Calculated properties

r2SCAN, from the optical spectrum gives ScMgPt2 (space group P4/mmm) a free-carrier plasma frequency ω_p of 5.76 eV.

rev-vdW-DF2 gives AlIBr4 (space group C2/m) an E_form of -0.7 eV/atom.

r2SCAN, for the best-conducting or the mean polarisation gives SrCuSi (space group P2_13) (remark: above a zero of ε1 at 0.11 eV that is too damped to count) a lowest plasmon energy for the most conductive or the average polarisation of 12.68 eV.

r²SCAN gives ThGeTe (space group P4/nmm) an E_form of -1.1 eV/atom.